Simulation summary

BeAu2SiS4 (I-4) | PBEsol | harmonic average of the effective mass of holes over crystal directions: 0.607 m₀ | highest Γ-point phonon frequency of the simulation cell: 517.3 1/cm